Calculated properties

When monoclinic Be2MgSe3 (space group Cc, #9) is calculated with r2SCAN+D4, the hole effective mass (harmonic mean over directions) is 0.488 mₑ. When FrKBr2 (space group R-3m) is calculated with TASK (remark: doubtful), the hole effective mass (harmonic mean over directions) is 1.852 mₑ. When CsAlTe2 (space group C2) is calculated with PBEsol (remark: doubtful), the hole effective mass (harmonic mean over directions) is 1.044 mₑ. When triclinic Al2Ga2Se5Te (space group P1, #1) is calculated with r²SCAN, the hole effective mass (harmonic mean over directions) is 1.132 mₑ, the highest Γ-point phonon frequency of the simulation cell is 408.9 cm^-1 and the energy of mixing ΔE_mix (reference states: GaAlSe3 and GaAlTe3, both in space group Cc) is 0.766 meV/atom. We ran AM05 on monoclinic HgSe2Te2Zn3 (space group Pm, #6) (remark: doubtful: the gap is so narrow that the bands may be inverted) and found that its hole effective mass (harmonic mean over directions) is 0.092 mₑ. When orthorhombic CdCs2La2Se6Zn (space group Amm2, #38) is calculated with LDA, the hole effective mass (harmonic mean over directions) is 0.614 mₑ. We ran PBEsol on tetragonal AgCs2I (space group P4/mmm, #123) and found that its hole effective mass (harmonic mean over directions) is 0.305 mₑ, its polycrystalline shear modulus in the Voigt-Reuss-Hill approximation is 7.23 GPa, its modulus of elasticity (Hill average) is 17.77 GPa, its elastic constant C11 is 20.06 GPa and its elastic constant C12 is 6.49 GPa. When monoclinic CdSSe2TeZn3 (space group Cm, #8) is calculated with r²SCAN, the hole effective mass (harmonic mean over directions) is 0.296 mₑ. When Ga2SSe2 (space group Imm2) is calculated with PBEsol (remark: doubtful), the hole effective mass (harmonic mean over directions) is 1.016 mₑ. When cubic Li9NTe3 (space group Pm-3m, #221) is calculated with r²SCAN, the hole effective mass (harmonic mean over directions) is 0.548 mₑ. We ran LDA on tetragonal CaN2Sn (space group I-42d, #122) and found that its hole effective mass (harmonic mean over directions) is 0.853 mₑ. We ran vdW-DF2 on Sc2Br4ICl (space group Cm) and found that its hole effective mass (harmonic mean over directions) is 1.312 mₑ, its highest Γ-point phonon frequency of the simulation cell is 283.3 cm^-1 and its energy of mixing ΔE_mix (reference states: ScBr2I and ScBr2Cl, both in space group C2/m) is 2.993 meV/atom. We ran PBEsol on K2SrMgP2 (space group P-4m2) (remark: doubtful) and found that its hole effective mass (harmonic mean over directions) is 3.936 mₑ. We ran r²SCAN on SbGaO2S (space group P4mm) and found that its hole effective mass (harmonic mean over directions) is 0.619 mₑ. We ran LDA on cubic LaPtSb (space group F-43m, #216) and found that its hole effective mass (harmonic mean over directions) is 0.076 mₑ. When rhombohedral CdO4Zn3 (space group R-3m, #166) is calculated with PBEsol+U (remark: doubtful), the hole effective mass (harmonic mean over directions) is 0.845 mₑ.